First-principles data

Crystal; Symmetry; System; Theory; Calculated bandgap energy [eV]; expt.
delafossite YCuO2; R-3m, #166; (10-10) in-plane biaxial strain of +1.2%; HSE06; 3.97; unstrained YCuO2 (phase not stated): optical gap = 3.5 eV
AgCu2Cl4; P-42m, #111; at 1 GPa; PBEsol+DMFT; 0.00; -
SiC; P-4m2, #115; -; BLYP; 0.00; SiC (4H): band gap = 3.2 eV (approximate value)
NbPdSi; Pnma; -; WC; 0.00; -
RbCr5S8; C2/m, #12; (001) in-plane biaxial strain of +1%; GW (G0W0 from r2SCAN); 1.78; -
LaSc3As4Se4; Pm; +2.25% biaxial strain in the (010) plane, other dimensions held; GW (G0W0 from r2SCAN); 0.48; -
Cu2AlBSe4; I-4; -; PBEsol+D3; 1.52; -
LiScPdNi; F-43m, #216; -; r2SCAN-L; 0.00; -
BaPtIrSi2; I-4m2, #119; -; HSE06; 0.00; -
Re2MoSe2Te4; P3m1, #156; -; r2SCAN+rVV10; 0.00; -
Sr4N2FI; R-3m, #166; in the Sr4N2FBr lattice; r2SCAN; 2.17; -
Y5Ti3N8; R-3m, #166; in the Y5Zr3N8 lattice; HSE06; 0.00; -
SrZnF4; I41/a, #88; ε_biax = +1.5% in the (100) plane, all other strains zero; HSE06; 7.45; -
BaCuAg2In; I4mm, #107; +3% uniaxial strain parallel to [001]; BEEF-vdW; 0.00; -
Ru3Ir2Co2; R-3m, #166; -; optB86b-vdW; 0.00; -
Mg2MoO4; C2/c; -; r2SCAN; 0.95; -